DFT results

According to DFT-PBEsol, a Cd dopant on an Al site (site 2 of 3) in ordered Nb<sub>0.5</sub>Ta<sub>0.5</sub>Al<sub>3</sub> (No. 65) (1 of 24 replaced) has a lattice parameter along the a axis of 5.420 Å, a b-axis lattice constant of 8.600 Å, a c-axis lattice parameter of 5.419 Å, a mean dopant-site bond length (CN = 12) of 2.846 Å and an atomic volume change ΔΩ/Ω<sub>0</sub> of 1.036 %.
At the HSE06@PBE level, a sheet of InGaSSe (R3m) (2 layers) (remark: doubtful: the k-points may have missed a band edge, or a crossing of bands) shows an E<sub>vac</sub> − E<sub>VBM</sub> of 6.3 eV.
In the lab, bulk Al2O3 (θ, C2/m) shows a band gap of 7.4 eV. According to HSEsol, the (100) facet of theta-Al<sub>2</sub>O<sub>3</sub> (11.5-Å-thick slab) has a calculated band gap E<sub>g</sub> of 6.1 eV.
According to DFT-r2SCAN, the (100) facet of tetragonal ZrAl<sub>3</sub> (4.0-Å-thick slab) (remark: doubtful: it includes the strain energy of another functional's geometry) has a surface energy per unit area of 1.8 J/m².
At the LAK level, a freestanding sheet of Hf<sub>2</sub>S<sub>2</sub>SeTe (remark: doubtful) shows an electron affinity (EA) of 4.7 eV.
At the DFT-PBEsol level, TaMnGe<sub>4</sub> (No. 12) (remark: doubtful: it includes the strain energy of another functional's geometry) shows an E<sub>f</sub> of -0.1 eV/atom.
According to DFT-PBEsol, the (11-20) facet of VSnH (No. 187) (8.1-Å-thick slab) has a N(E) within ~0.2 eV of E<sub>F</sub> of 0.767 states/eV per atom.
According to DFT-PBEsol, a Co dopant on a Cu site in S-phase MgCuAl<sub>2</sub> (1 of 8 replaced) has a lattice parameter along the a axis of 3.942 Å, a b-axis lattice constant of 9.194 Å, a c-axis lattice parameter of 7.103 Å, a mean dopant-site bond length (CN = 9) of 2.516 Å and an atomic volume change ΔΩ/Ω<sub>0</sub> of -0.613 %.
At the PET-OMat-S (machine-learned potential) level, Hf<sub>2</sub>ZrSe<sub>5</sub>Te (No. 8) (remark: doubtful: it includes the strain energy of another functional's geometry) shows an E<sub>f</sub> of -1.2 eV/atom.
According to DFT-PBE, the (110) facet of fluorite-type Al<sub>2</sub>Cu (8.2-Å-thick slab) has an average nearest-neighbor distance of 2.504 Å, a film thickness (nucleus to nucleus) of 6.162 Å and a min. internuclear distance of 2.500 Å.
According to WC, the (110) facet of Mo (6.6-Å-thick slab) has a N(E) within ~0.2 eV of E<sub>F</sub> of 1.020 states/eV per atom.
According to DFT (LDA), ordered Sb<sub>2</sub>S<sub>1.5</sub>Se<sub>1.5</sub> (No. 6) has an E<sub>f</sub> of -0.3 eV/atom.
At the DFT-PBE level, the (010) facet of alumotantite (AlTaO<sub>4</sub>) (16.9-Å-thick slab) shows an E<sub>vac</sub> − E<sub>VBM</sub> of 7.1 eV.
At the SevenNet-l3i5 (machine-learned potential) level, the (10-10) facet of TiSe (No. 194) (8.7-Å-thick slab) shows a surface energy per unit area of 0.5 J/m².
At the PBEsol+D3(BJ) level, a freestanding sheet of ordered In<sub>0.5</sub>Ga<sub>0.5</sub>Se (No. 156) (1-layer) (remark: doubtful) shows an E<sub>vac</sub> − E<sub>VBM</sub> of 5.7 eV.
At the DFT-PBEsol level, a (311) film of Sr (about 8 Å thick) shows a N(E) within ~0.2 eV of E<sub>F</sub> of 1.494 states/eV per atom.
Experiment gives C (Fd-3m) a band gap of 5.3 eV (diamond, 0 K). According to LAK, C (No. 227) has a calculated band gap E<sub>g</sub> of 4.7 eV.
According to DFT-r2SCAN, Pb substituting for Sb in pyrite-type PtSb2 (Pa-3) (12.5% Pb) has a lattice parameter along the a axis of 6.539 Å, a mean dopant-site bond length (CN = 4) of 2.810 Å and an atomic volume change ΔΩ/Ω<sub>0</sub> of 1.713 %.
At the r²SCAN+rVV10 level, ReWMoO<sub>9</sub> (No. 156) shows an average volume per atom of 14 Å³ per atom.
According to HSE06@PBE, the neutral O self-interstitial in SnGe<sub>2</sub>SiO<sub>8</sub> (No. 12) (periodic cell with 36 atoms) has a calculated largest energy gap near the Fermi level of 3.969 eV and a calculated energy of the lowest unoccupied state relative to the highest occupied state of 3.969 eV.
According to DFT-r2SCAN, the (100) facet of TiGeSi (No. 43) (4.9-Å-thick slab) has a surface energy per unit area of 1.1 J/m².
At the DFT (LDA) level, CoNi<sub>2</sub>Si<sub>6</sub> (No. 164) (remark: doubtful: it includes the strain energy of another functional's geometry) shows an E<sub>f</sub> of -0.5 eV/atom.
According to DFT-PBEsol, ordered PtGe<sub>0.5</sub>Si<sub>0.5</sub> (No. 11) has a N(E) within ~0.4 eV of E<sub>F</sub> of 0.261 states/eV per atom.
According to WC, Sn<sub>2</sub>SbCl (No. 166) has a calculated band gap E<sub>g</sub> of 0.0 eV.
At the DFT-PBE level, the (110) facet of elpasolite Rb<sub>2</sub>KCrF<sub>6</sub> (6.3-Å-thick slab) shows a surface energy per unit area of 0.3 J/m².
At the DFT-r2SCAN level, C15 TaCo<sub>2</sub> (No. 227) shows a N(E) within ~0.4 eV of E<sub>F</sub> of 1.101 states/eV per atom, a spin polarisation in the vicinity of the Fermi level of -0.92 % and a highest spin moment of any atom of 1.675 Bohr magnetons.
Experimentally, Al0.2Ga0.8Sb (alloy, F-43m) has a band gap of 0.94 eV (300 K, cast ingot, p-type 8.6e17 to 2.8e18 cm-3, optical). At the r²SCAN+D4 level, the (11-20) surface of Ga4AlSb5 (R3m) (8.7 Å film) shows a calculated band gap E<sub>g</sub> of 0.8 eV.
At the DFT-PBE level, the (100) facet of SnSb (No. 119) (15.1-Å-thick slab) shows an electron work function of 4.2 eV.
At the PBE+D3(BJ) level, neutral antisite Se on the S sublattice in HfZrSSe<sub>3</sub> (No. 156) (biaxially strained by +0.75% in the (0001) plane, cell of 24 atoms) shows an average outward movement of the atoms coordinating the defect site of 0.032 Å and a maximum atomic displacement in the host lattice of 0.035 Å.
At the DFT (LDA) level, the (11-20) facet of ordered AlP<sub>0.5</sub>As<sub>0.5</sub> (No. 156) (7.8-Å-thick slab) shows an electron affinity (EA) of 4.1 eV.
According to DFT-PBE, an In dopant on a Ti site in a sheet of HfZrTiSe<sub>6</sub> (1 of 4 replaced) has an electron work function of 5.6 eV.
At the DFT (LDA) level, Bi substituting for Mo (site 2 of 3) in WMo3STe7 (P3m1) (11.1% Bi) shows a calculated energy of the lowest unoccupied state relative to the highest occupied state of 0.000 eV.